DFT results

Compound & Space group & Case & Functional & Remark & Result \\
\hline
hydroxylated m-ZrO$_{2}$($\bar{1}$11) with 4.5 × 10¹⁴ bridging OH/cm² & - & 3-hexyne adsorbed, 1.33 nm² cell & transition-state theory on HSE06-D3(BJ)//r2SCAN+rVV10 & not checked against measurements & Arrhenius activation energy of molecular desorption (250 °C) 0.85 eV; log10 of the rate constant of molecular desorption in s⁻¹ (150 °C) 6.9; log10 of the rate constant of molecular desorption in s⁻¹ (250 °C) 8.9; log10 of the rate constant of molecular desorption in s⁻¹ (350 °C) 10.2; log10 of the rate constant of molecular desorption in s⁻¹ (450 °C) 11.1 \\
reaction Ni(iPr-dad)2* → Ni(CH3CH(CH3)NCHCHNC(CH3)CH3)(iPr-dad)* + H* on Al/Ni-terminated NiAl(110) & - & iPr-dad: 1,4-diisopropyl-1,4-diazabutadiene & rev-vdW-DF2 & this method missed its lab check & activation barrier from the adsorbed reactant 0.62 eV; energy of the transition state relative to the gas-phase reactant -0.55 eV \\
hydrolysis in aqueous acid (H$_{3}$O⁺) of the silicon–oxygen bond of SiF$_{3}$-OPO(OH)$_{2}$ (a cluster representing phosphorus-doped silica glass) & - & 3 further explicit waters, etchant at 1 mol/L, associative path & ωB97M-V/SMD//B3LYP-D4 & this method missed its lab check; in ωB97M-V/SMD it lies below a neighboring minimum, so is no barrier from that side; probably too high, as the hydronium must stay beside the bond & Gibbs energy of the second transition state relative to the separated reactants (2 H transfers, 25 °C) 12.0 kJ/mol \\
IGZO (ZnInGaO$_{4}$) & R3m, #160 & Li$_{Ga}$ center, ordered model, charge -2, no free-carrier scattering, 1e20 defects/cm³ & r2SCAN + T-matrix and Boltzmann transport & this method missed its lab check on dopants that give free carriers; the defect's scattering is probably a little low; the real, disordered material conducts heat much less well & mean phonon-defect scattering rate (0.5 THz) 0.047 ns⁻¹; mean phonon-defect scattering rate (1 THz) 0.73 ns⁻¹; mean phonon-defect scattering rate (1.5 THz) 3.9 ns⁻¹; mean phonon-defect scattering rate (2 THz) 29 ns⁻¹; mean phonon-defect scattering rate (3 THz) 34 ns⁻¹; mean phonon-defect scattering rate (4 THz) 41 ns⁻¹ \\
wurtzite Al0.75Sc0.25N with Zn on 8.33% of the cation sites and Si on 8.33% of the cation sites & - & stress-free, one quasi-random Al28Sc12Si4Zn4N48 cell, lowest unconstrained path found for polarization reversal in 48 formula units & r²SCAN & not checked against measurements & switching barrier 67.5 meV per formula unit \\
an isolated pair of neutral Mo and Ru atoms & - & lowest electronic state found, relative to the separate atoms & scalar-relativistic CCSD(T) & not checked against measurements & interaction energy (0.45 Å apart) 3683.5 eV; interaction energy (0.5 Å apart) 2669.6 eV; interaction energy (0.6 Å apart) 1514.6 eV; interaction energy (0.7 Å apart) 898.6 eV; interaction energy (0.8 Å apart) 527.1 eV; interaction energy (0.9 Å apart) 306.3 eV \\
C at the Σ13 (431)[$\bar{1}$11] STGB in fcc Cu & - & most stable site, one solute atom per 0.98 nm² & r²SCAN & - & shortest C-Cu distance from the solute 1.95 Å; Bader charge of the C solute -1.01 e; Voronoi volume of the C solute 7.9 Å³ \\
amorphous HfO$_{2}$ with 6.7×10¹⁴ OH/cm² & - & reaction Hf(NMe2)4 → HfC8H24N4(H)* (in which the surface's O-H bond parts, with what it took from the surface in brackets; Hf(NMe2)4 = tetrakis(dimethylamido)hafnium) at a full inhibitor layer of bis(dimethylamino)dimethylsilane (bound by SiMe2(NMe2)2 + H* → SiC4H12N* + C2H7N; 1.7 per nm²), less one molecule per cell,, 1.19 nm² cell & HSE06-D3(BJ)//r2SCAN+rVV10 & not checked against measurements; one patch of a glass that a learned potential made; other bonds change too & transition-state energy (relative to the separated reactants) -1.61 eV; shift of the transition-state energy by the inhibitor (inhibited less uninhibited surface, each at its best site) 0.86 eV; reaction energy (from the separated reactants to the adsorbed products) -3.27 eV \\
reaction Pt(CH3)(cod)* → Pt(CH3)* + cod* on Si-terminated PtSi(011) (axes b < a < c) & - & cod: 1,5-cyclooctadiene & optB88-vdW//rev-vdW-DF2 & this method puts whole depositions too far uphill & reaction energy (each species adsorbed separately) -0.35 eV \\
amorphous multicomponent oxide with In, Ga and Zn cations in a mole ratio of 1:1:2 & - & Zn atom (bonded to 4 O; 3.62 Å from the defect) at an O vacancy (charge +2; the missing O was bonded to 1 Ga and 2 Zn; nearest metals Zn at 2.4 Å, Zn at 2.5 Å, Ga at 3.0 Å, Zn at 3.6 Å and Zn at 3.6 Å) & HSE06 on r2SCAN geometries & such values missed their lab check; a learned potential made the glass & quadrupole coupling C_Q of ⁶⁷Zn 14.2 MHz \\
B1-phase GaN with Y occupying 41.7% of cation sites & - & stress-free, one quasi-random Ga28Y20N48 cell & GGA-PBEsol & not checked against measurements & lattice constant a 4.595 Å \\
surface-bound CH$_{2}$NH on (10$\bar{1}$1)-oriented hexagonal MoSi$_{2}$ with silicon termination & - & - & optB88-vdW//rev-vdW-DF2 & the same calculation in rev-vdW-DF2 missed its lab check on binding energies & harmonic free energy of adsorption at 10 Pa (200 °C) -0.71 eV; harmonic free energy of adsorption at 10 Pa (300 °C) -0.43 eV; harmonic free energy of adsorption at 10 Pa (400 °C) -0.15 eV \\
aniline adsorbed on bare Si0.5Ge0.5(100), with buckled dimers (p(2×2)) & - & coverage 0.82 per nm², intact & r2SCAN+rVV10 & one random arrangement of the alloy & deformation energy of the surface 0.23 eV; deformation energy of the adsorbate 0.10 eV; interaction energy of the deformed adsorbate and surface -1.93 eV; nonlocal dispersion term of the adsorption energy -0.33 eV \\
interstitial O in amorphous In-Zn-O with an In/Zn atomic ratio of 5/1 & - & at a site where it rests at charge 0 as a peroxide ion, with O bonded to In at 2.19 Å, In at 2.20 Å, In at 2.64 Å, and O bonded to In at 2.13 Å, In at 2.29 Å & HSE & a learned potential made the glass; not checked against measurements, and a related check on crystals missed; one site in one model; includes a lasting rearrangement of the glass & transition level above valence band (0/-2) 1.70 eV \\
Al$_{3}$Ni$_{5}$ & Cmmm, #65 & Ni lattice sites left vacant at random, 6.2 per 100 lattice sites, or 10% of the Ni sites & r2SCAN on PBEsol geometries & a cell changed shape, which a film might not allow & density of states at the Fermi level 0.47 states/(eV atom) \\
amorphous In-Ga-O with In:Ga = 1:1 & - & Ga atom (bonded to 4 O; 2.35 Å from the defect) at an O vacancy (charge +2; the missing O was bonded to 1 In and 2 Ga; nearest metals Ga at 2.3 Å, Ga at 2.3 Å, Ga at 2.6 Å, Ga at 2.8 Å and In at 3.1 Å) & r²SCAN & such values missed their lab check; a learned potential made the glass & quadrupole coupling C_Q of ⁷¹Ga 13.3 MHz; field-gradient asymmetry η 0.64 \\
α-germanium(II) telluride & R3m, #160 & Mn$_{Ge}$ center & r2SCAN+rVV10 with HSE06 band edges & this method missed its lab check & only stable charge 0.00 e \\
gaseous MnO3Cl & - & name: chlorotrioxomanganese & PBE0-D3(BJ)//ωB97X-D3(BJ) & not checked against measurements; the double hybrid and the other functionals disagree & vertical ionization energy 12.03 eV; adiabatic ionization energy (the cation is rearranged) 10.59 eV; vertical electron affinity 3.64 eV; adiabatic electron affinity 3.94 eV \\
clean Co(0001) & - & surface Co atom (bonded to 9 Co, and to C of the adsorbate; 0.1 Å above the adsorbate-free surface's top heavy atom; one of 2 alike) beside intact adsorbed aniline, coverage 1.19 per nm² & r2SCAN ΔSCF on r2SCAN+rVV10 geometries & its lab check passed, but had no case like this; its calibration, in a metal, may not carry over; about the mean of a spin-split line & core-level Co 2p3/2 binding energy (from the Fermi level, calibrated to one measured line) 778.34 eV \\
amorphous SiO$_{2}$ with 4.1×10¹⁴ OH/cm² & - & reaction O-H* + HfCpCl3 → O-HfCl3* + CpH (HfCpCl3 = trichloro(cyclopentadienyl)hafnium) at a full inhibitor layer of bis(dimethylamino)dimethylsilane (bound by SiMe2(NMe2)2 + H* → SiC4H12N* + C2H7N; 2.1 per nm²), 1.45 nm² cell & r2SCAN+rVV10 & not checked against measurements; an unconfirmed saddle; one patch of a glass that a learned potential made; the slab has a lower form & transition-state energy (relative to the separated reactants) 1.27 eV; activation barrier (from the adsorbed state) 2.03 eV; shift of the transition-state energy by the inhibitor (inhibited less uninhibited surface, each at its best site) 1.29 eV \\
O⁺ fragment ion production via e⁻ + AlOF → AlF + O⁺ + 2e⁻ in the gas phase & - & - & PBE0-D3(BJ)//ωB97X-D3(BJ) & not checked against measurements & thermochemical threshold energy at 0 K 17.78 eV \\
wurtzite AlN with Mg on 4.17% of the cation sites and Sn on 4.17% of the cation sites & - & stress-free, one quasi-random Al44Mg2Sn2N48 cell, lowest unconstrained path found for polarization reversal in 48 formula units & r2SCAN+rVV10 & not checked against measurements & switching barrier 86.8 meV per formula unit \\
C$_{2}$H$_{4}$* → CH$_{2}$CH* + H* on Rh(111) precovered with 6.0 CH$_{3}$C/nm² & - & 1.01 nm² cell & r2SCAN+rVV10//rev-vdW-DF2 & the same calculation in rev-vdW-DF2 missed its lab check on clean surfaces' barriers; the slab's lower magnetic state isn't used & activation barrier from the adsorbed reactant 0.59 eV; reverse activation barrier from the separately adsorbed products 0.74 eV; energy of the transition state less that on the clean surface, both relative to the gas 0.48 eV \\
gas-phase reaction GeF3Cl → GeF2Cl + F & - & - & r2SCAN-D4//PBE0-D3(BJ) & - & bond dissociation enthalpy at 298 K 500.9 kJ/mol \\
w-aluminium nitride & - & Si$_{Al}$ center, in the growth that favours it most, with chemical potentials relative to the elements of 0 eV for Si and -1.02 eV for Al & r2SCAN with HSE06 band edges & not checked against measurements & formation energy with Fermi level at valence band top (charge +1) -3.12 eV; formation energy with Fermi level at valence band top (charge -1) 8.28 eV; formation energy with Fermi level in mid gap -0.32 eV \\
aqueous [WF$_{5}$(OH)] complex & - & octahedral, singlet & ωB97M-V/SMD//B3LYP-D4 with no outer waters & - & intrinsic atomic orbital charge on W 2.47 e; mean intrinsic atomic orbital charge per F ligand -0.47 e; intrinsic atomic orbital charge on the hydroxide ligand -0.10 e; intrinsic atomic orbital charge on the most positive H 0.483 e \\
bare Ru(0001) & - & C atom (bonded to 3 H and Si; one of 3 alike) of intact adsorbed SiMe3(NMe2), coverage 0.99 per nm² & RPBE ΔSCF on r2SCAN+rVV10 geometries & not checked against measurements; the hole is probably overscreened in this small cell; a charge-transfer final state, so the main line may lie higher & core-level C 1s binding-energy shift (relative to C bonded to 3 H and Si in gaseous SiMe3(NMe2), after adding the adsorbate-free surface's work function) 0.30 eV \\
tetravanadium heptoxide (V$_{4}$O$_{7}$) & P$\bar{1}$, #2 & - & r2SCAN+rVV10//rev-vdW-DF2 & not checked against measurements; open d shells are described poorly without a U & harmonic enthalpy of formation at 298 K (from solid V and O2 gas at 1 bar) -2.726 eV/atom \\
silicon–strontium neutral-atom pair in isolation & - & lowest electronic state found, head-on collision, by centre-of-mass energy & scalar-relativistic ωB97M-V & not checked against measurements & distance of closest approach (at 1000 eV) 0.515 Å; distance of closest approach (at 3000 eV) 0.3378 Å \\
dimerized Si(100) (2×1) fully covered by NH$_{2}$/H pairs, one per dimer, with the NH$_{2}$ groups in line along one side of the row & - & Cl atom (bonded to Si of the surface; accepting an H bond from N) of reacted SiH2Cl2 (split into ClH4NSi (with NH2 from the slab, with no bond to the surface) and Cl (on Si)), coverage 0.85 per nm² & r2SCAN+rVV10 & other products may be lower & bond length Cl-Si (to the surface) 2.11 Å; hydrogen-bond length from H to its acceptor (accepted from N) 2.57 Å; height above the adsorbate-free surface's top heavy atom 0.3 Å \\
2H-MoSe$_{2}$ (P63/mmc) doped on the Mo site to Ta/(Ta + Mo) = 12.5% (2.0×10²¹ cm⁻³) & - & bulk layered crystal, periodic array of neutral dopants, at the undoped r2SCAN+rVV10 lattice, site symmetry -6m2 & r2SCAN+rVV10 & not checked against measurements & mean nearest-neighbor distance of Ta 2.554 Å; displacement of Ta from the lattice site 0.00 Å; mean nearest-neighbor distance of the replaced atom in the undoped host 2.530 Å \\
the reaction CH2NH* → CH2* + NH* on Al/Ir-terminated IrAl(110) & - & - & harmonic transition-state theory on optB88-vdW//rev-vdW-DF2 & the same calculation in rev-vdW-DF2 missed its lab check on barriers & log10 of the forward rate constant in s⁻¹ (200 °C) 4.4; log10 of the forward rate constant in s⁻¹ (300 °C) 6.0; log10 of the forward rate constant in s⁻¹ (400 °C) 7.2; log10 of the backward rate constant in s⁻¹ (300 °C, per site at unit coverages) 5.8; log10 of the reaction probability per collision from the gas (300 °C) 0.0 \\